According to PBEsol on r²SCAN+rVV10 geometries, a free-standing (110) film of 6 cation layers cut from tetragonal (P42/nmc) ZrO2 (indexed on a 3.6 × 3.6 × 5.2 Å cell, with 2 × (O replaced by NH) on each face per 26 Å² cell) (remark: not checked against measurements; it may have no barrier to the lower form; sensitive to the arrangement of H; only metastable) has an absolute electrostatic potential energy difference between the vacuum regions on either side of the slab of 0.01 eV.